Calculations on ScAl2Ga2N5 (space group I-4m2) (Imm2 order with 0% unlike pairs) with DFT (PBEsol) (remark: doubtful: it relaxed to a cell whose proportions differ from the given one's by over 8%) yield an energy per atom referenced to the Imm2-ordered phase with 40% unlike pairs of -0.633 meV/atom.

With r2SCAN meta-GGA, we obtain for Cd4ZnSe3STe (space group C2) (C2 order with 40% unlike pairs) an energy per atom referenced to the Imm2-ordered phase with 40% unlike pairs of -0.357 meV/atom.